DFT results

Within r²SCAN+rVV10, C11H11BrN2O2S (P-1) is found to have an elastic constant (C45) of -2.0 GPa, an elastic constant (C46) of 0.0 GPa and an elastic constant (C56) of 1.3 GPa.

Cs$_{3}$TaS$_{4}$ (Pnma, no. 62) was studied in r²SCAN+rVV10, where its elastic constant (C11) equals 32.6 GPa, its elastic constant (C12) equals 15.1 GPa, its elastic constant (C13) equals 11.0 GPa, its elastic constant (C22) equals 25.2 GPa, its elastic constant (C23) equals 14.2 GPa and its elastic constant (C33) equals 30.9 GPa.

RbNbO(AsO$_{4}$)Cl (P4/nmm, no. 129) was studied in r²SCAN, where its elastic constant (C11) equals 164 GPa, its elastic constant (C12) equals 26.4 GPa, its elastic constant (C13) equals 9.2 GPa, its elastic constant (C33) equals 38.1 GPa, its elastic constant (C44) equals 0.3 GPa and its elastic constant (C66) equals 23.1 GPa.

Sm$_{4}$N$_{2}$S$_{3}$ (C2/m, no. 12) was studied in r²SCAN, where its elastic constant (C44) equals 45.8 GPa, its elastic constant (C55) equals 28.0 GPa, its elastic constant (C66) equals 59.4 GPa, its elastic constant (C15) equals -16.5 GPa, its elastic constant (C25) equals -9.6 GPa and its elastic constant (C35) equals -4.8 GPa.

Ca$_{2}$CdSb$_{2}$ (Pnma, no. 62) was studied in r²SCAN+rVV10, where its elastic constant (C11) equals 42.0 GPa, its elastic constant (C12) equals 25.2 GPa, its elastic constant (C13) equals 16.6 GPa, its elastic constant (C22) equals 99.7 GPa, its elastic constant (C23) equals 35.1 GPa and its elastic constant (C33) equals 77.7 GPa.

Within r²SCAN, Ca$_{2}$BiSbO$_{6}$ (R3, no. 146) is found to have an elastic constant (C11) of 226 GPa, an elastic constant (C12) of 111 GPa, an elastic constant (C13) of 87.0 GPa, an elastic constant (C33) of 133 GPa, an elastic constant (C44) of 58.6 GPa and an elastic constant (C14) of 1.2 GPa.

Within r²SCAN, Sc4RhIn3 (P4/mmm) is found to have an elastic constant (C11) of 124 GPa, an elastic constant (C12) of 51.5 GPa, an elastic constant (C13) of 69.6 GPa, an elastic constant (C33) of 109 GPa, an elastic constant (C44) of 58.1 GPa and an elastic constant (C66) of 46.0 GPa.

Sc$_{6}$Al$_{2}$CO (Fm$\bar{3}$m, no. 225) was studied in r²SCAN, where its elastic constant (C11) equals 222 GPa, its elastic constant (C12) equals 49.3 GPa and its elastic constant (C44) equals 85.6 GPa.

Within r²SCAN, Ag$_{3}$Zn$_{3}$Al$_{2}$ (C2/m, no. 12) is found to have an elastic constant (C44) of 20.6 GPa, an elastic constant (C55) of 28.6 GPa, an elastic constant (C66) of 46.3 GPa, an elastic constant (C15) of 6.1 GPa, an elastic constant (C25) of 6.1 GPa and an elastic constant (C35) of 22.7 GPa.

Ta$_{2}$Nb$_{5}$ (C2/m, no. 12) was studied in r²SCAN, where its elastic constant (C11) equals 226 GPa, its elastic constant (C12) equals 170 GPa, its elastic constant (C13) equals 154 GPa, its elastic constant (C22) equals 233 GPa, its elastic constant (C23) equals 145 GPa and its elastic constant (C33) equals 250 GPa.

V$_{6}$PtSn (Pm$\bar{3}$, no. 200) was studied in r²SCAN, where its elastic constant (C11) equals 305 GPa, its elastic constant (C12) equals 78.3 GPa and its elastic constant (C44) equals 71.5 GPa.

Within r²SCAN, CaNiIn2 (Cmcm) is found to have an elastic constant (C11) of 114 GPa, an elastic constant (C12) of 41.5 GPa, an elastic constant (C13) of 57.8 GPa, an elastic constant (C22) of 81.8 GPa, an elastic constant (C23) of 41.0 GPa and an elastic constant (C33) of 110 GPa.

MgCo$_{5}$Zn$_{7}$ (Imm2, no. 44) was studied in r²SCAN, where its elastic constant (C11) equals 228 GPa, its elastic constant (C12) equals 82.8 GPa, its elastic constant (C13) equals 51.7 GPa, its elastic constant (C22) equals 232 GPa, its elastic constant (C23) equals 44.1 GPa and its elastic constant (C33) equals 234 GPa.

KH4C2PO6 (P21) was studied in r²SCAN, where its elastic constant (C46) equals -2.0 GPa.

Within r²SCAN+rVV10, C$_{14}$H$_{32}$N$_{6}$ (P$\bar{1}$, no. 2) is found to have an elastic constant (C44) of 10.4 GPa, an elastic constant (C55) of 11.0 GPa, an elastic constant (C66) of 7.6 GPa, an elastic constant (C14) of 0.7 GPa, an elastic constant (C15) of 1.9 GPa and an elastic constant (C16) of 3.3 GPa.

Within r²SCAN, TiTa$_{2}$B$_{4}$ (Immm, no. 71) is found to have an elastic constant (C11) of 619 GPa, an elastic constant (C12) of 157 GPa, an elastic constant (C13) of 107 GPa, an elastic constant (C22) of 503 GPa, an elastic constant (C23) of 159 GPa and an elastic constant (C33) of 614 GPa.

Within r²SCAN, CuAg2Au (I4/mmm) is found to have an elastic constant (C11) of 160 GPa, an elastic constant (C12) of 101 GPa, an elastic constant (C13) of 117 GPa, an elastic constant (C33) of 140 GPa, an elastic constant (C44) of 51.6 GPa and an elastic constant (C66) of 38.4 GPa.

PtCuAuZn (Pmmm, no. 47) was studied in r²SCAN, where its elastic constant (C44) equals 94.2 GPa, its elastic constant (C55) equals 78.0 GPa and its elastic constant (C66) equals 75.6 GPa.

Within r²SCAN, NaPr2OsO6 (P21/c) is found to have an elastic constant (C46) of -0.4 GPa.

BaAg$_{2}$SiTeS$_{3}$ (P1, no. 1) was studied in r²SCAN+rVV10, where its elastic constant (C44) equals 18.1 GPa, its elastic constant (C55) equals 19.2 GPa, its elastic constant (C66) equals 16.9 GPa, its elastic constant (C14) equals 6.9 GPa, its elastic constant (C15) equals -8.2 GPa and its elastic constant (C16) equals -7.7 GPa.

Within r²SCAN, Cu$_{2}$CdSnSe$_{3}$S (Cm, no. 8) is found to have an elastic constant (C44) of 31.0 GPa, an elastic constant (C55) of 31.1 GPa, an elastic constant (C66) of 13.4 GPa, an elastic constant (C15) of -0.3 GPa, an elastic constant (C25) of 0.3 GPa and an elastic constant (C35) of -0.1 GPa.

Within r²SCAN, Sc$_{5}$Pt$_{4}$Cu (P4/mmm, no. 123) is found to have an elastic constant (C11) of 185 GPa, an elastic constant (C12) of 119 GPa, an elastic constant (C13) of 110 GPa, an elastic constant (C33) of 187 GPa, an elastic constant (C44) of 53.2 GPa and an elastic constant (C66) of 56.5 GPa.

La$_{3}$NTe$_{3}$ (C2/m, no. 12) was studied in r²SCAN+rVV10 (remark: elastically unstable), where its elastic constant (C11) equals 108 GPa, its elastic constant (C12) equals 20.4 GPa, its elastic constant (C13) equals 47.6 GPa, its elastic constant (C22) equals 65.4 GPa, its elastic constant (C23) equals 42.6 GPa and its elastic constant (C33) equals 87.8 GPa.

AgMg$_{2}$WO$_{6}$ (P1, no. 1) was studied in r²SCAN, where its elastic constant (C11) equals 243 GPa, its elastic constant (C12) equals 110 GPa, its elastic constant (C13) equals 83.5 GPa, its elastic constant (C22) equals 207 GPa, its elastic constant (C23) equals 79.2 GPa and its elastic constant (C33) equals 210 GPa.